At the HSE06 level, the complex formed by the H interstitial and a Ge-on-Si substitution in β-silicon nitride [P6_3/m] (charge 0, spin 1/2, about Cs symmetry, nucleus: N with 2 Si at 1.72 Å and 1 Ge at 1.85 Å, 1.85 Å from the atom with the most spin) (remark: this charge is never the stable one) shows a principal ¹⁴N hyperfine value (smallest in size) of 3.14 MHz, a principal ¹⁴N hyperfine value (middle in size) of 3.16 MHz, a principal ¹⁴N hyperfine value (largest in size) of 27.0 MHz and a core-polarization part of the isotropic ¹⁴N hyperfine coupling of -7.72 MHz.